Calculated properties

We ran RPBE on r2SCAN geometries on Na substituting for Zr in amorphous Zr41Si11N48 (mean over sites) (remark: not checked against measurements; a learned potential made the glass; other atoms move most in some hops; some hops don't start from their lowest state; sites were chosen for an easy hop of the host's atom) and found that its migration barrier into a neighboring Zr vacancy is 0.37 eV.